{"compound": "(3 3 1) cubic B2Ba2N4Sr surface", "space_group": "Fd-3m", "method": "r2SCAN", "remark": "perhaps lowered by a distortion", "surface energy per unit area [J/m2]": 0.95}